First-principles data

Within DFT (r2SCAN), interstitial B in diamond cubic Si [Fd-3m] (charge +1, C3v symmetry) is found to have a length of the shortest B–Si bond at the defect center in a supercell of 64 lattice sites with single-k-point sampling of 2.010 Å and a total spin magnetic moment of 0 Bohr magnetons.